Crystal & Symmetry & System & Functional & Remark & Result \\
\hline
monoclinic HfO$_2$ & No. 14 & substitutional tin on the hafnium site paired with substitutional tin on the hafnium site, charge -2, atom: O with 2 Sn at 1.98 to 2.17 Å and 1 Hf at 2.06 Å, 2.0 Å from the defect & PBEsol ΔSCF on r²SCAN geometries & such values missed their lab check & ΔE$_B$(O 1s) relative to the same site in the perfect lattice -0.58 eV; O 1s BE shift referenced to the mean over O sites in the pristine host -0.81 eV \\
dehydrated amorphous SiO$_2$ with strained, exposed Si sites and 1.4 free OH/nm² & - & surface Si atom (bonded to 4 O, and to N of the adsorbate; 1.5 Å below the adsorbate-free surface's top heavy atom) beside intact adsorbed SiH2(NEt2)2, coverage 0.69 per nm² & r²SCAN+rVV10 & one small patch, and a learned potential made the glass; the surface is metastable, as it has a lower form; at best metastable, as a reacted form is lower & minimum Si–O bond length 1.72 Å; maximum Si–O bond length 1.74 Å; Si–N(ads) bond length 1.94 Å \\
Si & - & substitutional zinc atom paired with a substitutional zinc atom, net spin 1 μB at charge -1 and 0 μB at charge -2 & DFT-r2SCAN & depends on the cell's size; such energies were too low in their lab check & E$_{em}$ for electron capture at q = -1 (vertical, if radiative) 0.27 eV; E$_{opt}$ (vertical), electron photoionization to the conduction band from charge -2 0.32 eV; vertical optical emission energy, defect to valence band, charge -2 before capture 0.45 eV; vertical absorption energy for exciting a valence band electron to the defect at charge -1 0.50 eV \\
COOH adsorbed on Ru(0001) precovered with 5.9 O per nm² & - & 1.02 nm² cell & r²SCAN+rVV10//rev-vdW-DF2 & the same calculation in rev-vdW-DF2 missed its lab check on clean surfaces & E$_f$ [H$_2$O(g)/CH$_4$(g)/H$_2$(g) reference] 1.31 eV; change in adsorbate binding energy from the clean surface (positive = weakened, negative = strengthened) 0.21 eV \\